DFT results

hexagonal Al1 Mg5 Zn2 in P63/mmc; r²SCAN; formation enthalpy 0.0 eV per atom
orthorhombic Cr5 Ga1 Rh6 in Immm; r²SCAN; formation enthalpy -0.2 eV per atom
tetragonal Au1 Ba2 Mg3 Sn4 in P-4m2; r²SCAN; formation enthalpy -0.5 eV per atom
trigonal Cl6 Ho1 Sr1 Tl1 in P-31c; r2SCAN+rVV10; formation enthalpy -2.4 eV per atom
orthorhombic Ba1 O8 Se1 V2 in Pnma; r²SCAN; formation enthalpy -2.3 eV per atom
Ni2CuGa in Fm-3m; r²SCAN; formation enthalpy -0.2 eV per atom
tetragonal Al8 Cu4 Eu1 in I4/mmm; r²SCAN; formation enthalpy -0.3 eV per atom
tetragonal C1 Fe1 Ru2 Zr1 in P4/mmm; r²SCAN; formation enthalpy -0.3 eV per atom
orthorhombic Cl2 I1 Na5 O4 in Amm2; r²SCAN; formation enthalpy -1.5 eV per atom
BaFe2CmO5 in P4/mmm; r2SCAN+U; formation enthalpy -2.5 eV per atom
LaY7 in Fm-3m; r²SCAN; formation enthalpy 0.1 eV per atom
YIr2Si2 in I4/mmm; r²SCAN; formation enthalpy -1.2 eV per atom
monoclinic Ag3 Eu1 P2 S8 in C2/c; r²SCAN; formation enthalpy -0.6 eV per atom
hexagonal In2 Ir12 Si7 in P-6; r²SCAN; formation enthalpy -0.5 eV per atom
C10H8CdCl2N2 in C2/c; r2SCAN+rVV10; formation enthalpy -0.2 eV per atom
orthorhombic I1 Se1 Y1 in Pmmn; r2SCAN+rVV10; formation enthalpy -1.9 eV per atom
orthorhombic Cu2 Rh1 Sr1 in Pmmn; r²SCAN; formation enthalpy -0.1 eV per atom
monoclinic Cd1 F6 Na2 Pd1 in P21/c; r²SCAN; formation enthalpy -2.3 eV per atom
monoclinic RbCdI3·H2O in Cc; r2SCAN+rVV10; formation enthalpy -1.1 eV per atom
orthorhombic Al2 Cu1 Ga1 La1 in Imm2; r²SCAN; formation enthalpy -0.5 eV per atom
orthorhombic bismuth phosphate (BiPO4) in Pmn21; r²SCAN; formation enthalpy -2.1 eV per atom; vs observed: BiPO4 (monoclinic, P21/c): formation enthalpy = -1173 kJ/mol
rhombohedral Co2 Cr1 Fe3 O24 P6 in R3; r2SCAN+U; formation enthalpy -2.1 eV per atom
monoclinic As1 La6 P2 Se3 in C2/m; r2SCAN+rVV10; formation enthalpy -2.1 eV per atom
triclinic Fe9 O24 Ti7 in P1; r2SCAN+U; formation enthalpy -2.5 eV per atom
hexagonal La1 Pt1 Sb1 in P63/mmc; r2SCAN+rVV10; formation enthalpy -1.3 eV per atom
trigonal B2 La3 Li1 O8 in P-3m1; r²SCAN; formation enthalpy -3.3 eV per atom
monoclinic Ba1 Ca6 Mg2 in C2/m; r²SCAN; formation enthalpy 0.0 eV per atom
hexagonal Mn1 Ni6 Sn1 in P-6m2; r²SCAN; formation enthalpy -0.1 eV per atom
tetragonal Au1 Ir1 Sc2 in P4/mmm; r²SCAN; formation enthalpy -0.9 eV per atom
Ag3PaF8 in I4/mmm; r²SCAN; formation enthalpy -2.6 eV per atom
tetragonal Ag1 Cu1 Se4 Tl2 in I-4; r2SCAN+rVV10; formation enthalpy -0.2 eV per atom
tetragonal As3 Ca2 Cu1 Pd4 in P-4m2; r²SCAN; formation enthalpy -0.7 eV per atom